First-principles data

| Formula | Space group | System | Theory | Remark | Calculated bandgap [eV] |
|---|---|---|---|---|---|
| Pb2Cd2S3Te | Cm | +1.6% uniaxial strain along [010], other dimensions held | PBE0 | doubtful: the step to a band edge, which was taken from another method's bands, may not hold here | 2.08 |
| NbZn₂Ga | #123 | -2.25% strain along the [100] axis, no transverse cell relaxation | HSE06 | - | 0.00 |
| RbNaTeCl₆ | #149 | -3.6% [11̄00] uniaxial strain | DD-RSH-CAM | - | 5.46 |
| CaCu5-type SrPt₅ | - | under biaxial strain of +2.4% in the (101̄0) plane | HSEsol | - | 0.00 |
| Sc₄GaN₅ | #71 | same cell size and shape as Sc₄InN₅ | HSE06 | - | 1.50 |
| HfGe₃S₂Se₆ | #6 | - | HSE06+D3(BJ) | - | 0.00 |
| Cu₂SnTe₃ | #44 | - | HSE12s | doubtful | 0.34 |
| In₂Ga₂N₃As | #156 | - | r2SCAN | - | 0.00 |